{"formula": "wurtzite gallium nitride", "case": "In–B defect pair (In_Ga–B_Ga), charge 0, C1 symmetry", "xc": "HSE06 at r2SCAN's lattice", "remark": "the defect has a further local mode, which wasn't calculated", "mean distance from B to 3 N neighbours (for the defect's B) [Å]": 1.648}